Crystal; Space group; Theory; Remark; Formation energy referenced to the R3m phases of GeSi2N4 and HfSi2N4 [meV per atom]
HfGeSi4N8; R3m; B3LYP; doubtful: it includes the strain energy of another functional's geometry; 35.91